DFT results

With r2SCAN meta-GGA, we obtain for neutral antisite zinc on the silicon sublattice in tetragonal lanthanum zinc silicide (LaZn3Si) (I4mm) (25-atom cell, from the pure elements) a formation energy of 0.62 eV.
Calculations on tetragonal Rh6CoNiAl8 intermetallic (I4/mmm) with v2-sregTM yield an electronic density of states near the Fermi level (within about 0.4 eV) of 0.373 states/eV per atom.
With HSE06 hybrid DFT, we obtain for a neutral N interstitial in CoAl2 (P4/mmm) (24-atom cell, Al-rich) (remark: doubtful: it includes the strain energy of another functional's geometry) a formation energy of -0.14 eV.
Calculations on tetragonal AgCu15Al4 intermetallic (P4/mmm) with MS-B86bl (remark: doubtful: it includes the strain energy of another functional's geometry) yield an E_f of -0.16 eV per atom.
With MS-PBEl, we obtain for Mn4ZrTiSe8 (P-1) a total magnetic moment per atom of 1.43 μ_B/atom.
Calculations on a (10-11) thin film of Ti3In2 intermetallic (about 8 Å thick ({411} on the underlying cubic axes)) with r2SCAN meta-GGA (remark: doubtful) yield an E_vac − EF of 4.20 eV.
Calculations on orthorhombic F2 I1 K1 O2 (Pca2_1) with HSE06 hybrid DFT yield a theoretical electronic band gap of 5.98 eV.
With HSE12s, we obtain for the (1 1 0) surface plane of tetragonal TaPt intermetallic (P4/nmm) (7.1 Å film) (remark: doubtful: it includes the strain energy of another functional's geometry) a surface energy σ of 2.28 J/m².
With r2SCAN+SOC, we obtain for the (110) surface of Nb5Pd4Au (P4/mmm) (7.9 Å film) (remark: doubtful: it includes the strain energy of another functional's geometry) a surface energy σ of 2.22 J/m².
With PET-OMat-S (machine-learned potential), we obtain for the (1 0 0) surface plane of tetragonal Ti2NiAl intermetallic (I4/mmm) (10.3 Å film) a surface energy σ of 1.71 J/m².
Calculations on an atomically thin sheet of rhombohedral tin oxide (Sn2O3) (R-3) (1 layer) with HSE06 hybrid DFT yield an average electron effective mass of 0.64 m_0.
Calculations on a lithium substitutional on silver in tetragonal Pt6AgSn intermetallic (P4/mmm) (1 in 4) with r2SCAN meta-GGA yield a unit-cell edge length a of 4.006 Å, a unit-cell edge length c of 7.878 Å, a ⟨d⟩ from the doped site to its 12 NNs of 2.767 Å and a ΔV_atom/V_atom of -0.970 %.
Calculations on a (001) thin film of ordered Sc0.6Ga0.4N (about 8 Å thick ({110} on the underlying cubic axes), with P for the outermost N) with r2SCAN meta-GGA yield an electronic density of states near the Fermi level (within about 0.2 eV) of 0.215 states/eV per atom.
With r2SCAN+SOC, we obtain for Ru6IrAg (P4/mmm) an electronic density of states near the Fermi level (within about 0.4 eV) of 1.136 states/eV per atom.
Calculations on neutral antisite iridium on the titanium sublattice in orthorhombic TiIr5 intermetallic (Cmmm) (36-atom cell, Ir-rich) with PET-OMat-S (machine-learned potential) yield a formation energy of 0.12 eV.
With HSE06 hybrid DFT, we obtain for Sc5Si3 (P63/mcm) an electronic density of states near the Fermi level (within about 0.4 eV) of 0.429 states/eV per atom.
Calculations on monoclinic ordered MgAl0.5In1.5Te4 (C2) with HSE06 hybrid DFT yield an average electron effective mass of 0.18 m_0.
With DFT (PBEsol), we obtain for the (1 1 0) surface plane of tetragonal Y4Au5In intermetallic (P4/mmm) (7.5 Å film) a surface energy σ of 0.99 J/m².
With r2SCAN meta-GGA, we obtain for an antimony substitutional on titanium in monoclinic barium titanium oxide (Ba2TiO4) (P2_1/c) (1 in 4) a unit-cell edge length a of 6.247 Å, a b lattice parameter of 7.732 Å, a unit-cell edge length c of 11.82 Å, a ⟨d⟩ from the doped site to its 4 NNs of 1.962 Å and a ΔV_atom/V_atom of 2.044 %.
With r2SCAN meta-GGA, we obtain for a silicon substitutional on phosphorus (site 2 of 3) in monoclinic ordered AlP0.6As0.4 (Cm) (1 in 15) a theoretical maximum gap around the Fermi energy of 1.529 eV and a theoretical occupied-unoccupied gap of 0.000 eV.
Calculations on triclinic Ba4 Bi1 O2 P2 Sb1 Zn4 (P1) with DFT-LDA (remark: doubtful: it includes the strain energy of another functional's geometry) yield an enthalpy of mixing ΔH_mix from the Cm end members Ba2Zn2PSbO and Ba2Zn2PBiO of 0.561 meV per atom.
With DFT (PBEsol), we obtain for Y substituting for Nb in delta′-NbN (P63/mmc) (1 in 18) an electronic density of states near the Fermi level (within about 0.4 eV) of 0.269 states/eV per atom.
With DFT (PBEsol), we obtain for a neutral Ag vacancy in CoAgCu5 (I4mm) (35-atom cell, from the pure elements) a formation energy of 0.23 eV.
Calculations on the (1 0 0) surface plane of tetragonal rubidium lithium selenide (RbLiSe) (P4/nmm) (11.4 Å film) with DFT-LDA yield a theoretical electronic band gap of 1.94 eV.
Calculations on the (10-10) surface plane of trigonal YGa3Al2 intermetallic (P-3m1) (7.8 Å film) with r2SCAN+SOC yield an electronic density of states near the Fermi level (within about 0.2 eV) of 0.326 states/eV per atom.
With DFT (PBEsol), we obtain for trigonal C4 Hf1 Si1 Ti2(11-20) surface (P3m1) (8.4 Å film) a theoretical electronic band gap of 0.62 eV.
With HSE06 hybrid DFT, we obtain for an antimony substitutional on arsenic in monoclinic ordered ZnSiP1.5As0.5 (C2) (1 in 4) (remark: doubtful: it includes the strain energy of another functional's geometry) a ΔE_sub of 0.93 eV.
Calculations on the (100) surface of Sn2HgBi2 (P4/mbm) (12.9 Å film) with MS0 yield an electronic density of states near the Fermi level (within about 0.2 eV) of 0.342 states/eV per atom.
Calculations on the (11-20) surface plane of trigonal vanadium tungsten tantalum carbide (VWTaC3) (P3m1) (6.1 Å film) with HSE06 hybrid DFT yield a theoretical electronic band gap of 0.00 eV.
With HISS, we obtain for a neutral Sc-on-Ir antisite in Sc2IrCu (Fm-3m) (32-atom cell) an electronic density of states near the Fermi level (within about 0.4 eV) of 0.417 states/eV per atom.
Calculations on a chlorine substitutional on oxygen in tetragonal O1 Te1 U1 (P4/nmm) (1 in 8) with PBEsol+SOC (remark: doubtful) yield an electronic density of states near the Fermi level (within about 0.4 eV) of 1.646 states/eV per atom.
Experimentally, NiSi2 (Fm-3m) has a work function of 5.03 eV. Calculations on the (311) surface of NiSi2 (Fm-3m) (4.9 Å film) with r2SCAN meta-GGA yield an E_vac − EF of 4.88 eV.